First-principles data

formula	space group	theory	result
(221)-oriented MgHf₃N surface	Pm3̄m	DFT (r2SCAN)	surface formation energy 1.98 J/m^2
Sc₅Si₄	Cmce	DFT (r2SCAN)	magnetization M 0.00 Bohr magnetons per atom